DFT results

| Compound | Space group | System | Theory | Ionization potential (IP) [eV] |
|---|---|---|---|---|
| Ba2SrO3(001) surface | Immm | outermost layer Ba, subsurface O, from the bulk band edges | HSE06 | 3.55 |
| CuSi2P3(010) surface | Cc | outermost layer CuSiP2, subsurface Si2P2, from the bulk band edges | HSE06 | 5.20 |
| NbBO4 | I41/amd | (101) surface, ending in BO over O, from the bulk band edges | r2SCAN | 7.31 |
| ScAlN2(110) surface | Pmc2_1 | outermost layer ScAlN2, subsurface ScAlN2, from the bulk band edges | HSE06 | 5.08 |
| BeSiAsP(001) surface | Cc | outermost layer a half layer of AsP, subsurface BeSi, from the bulk band edges | r2SCAN | 5.75 |
| ScAs3S6 | P21/m | (10-1) surface, ending in As over S and S, from the bulk band edges | HSE06 | 5.39 |
| Bi2W2O9(010) surface | Pbcn | outermost layer 2 O, subsurface 4 O, from the bulk band edges | HSE06 | 8.06 |
| ZnInPS(11-20) surface | R3m | outermost layer ZnInPS, subsurface ZnInPS, from the bulk band edges | r2SCAN | 5.42 |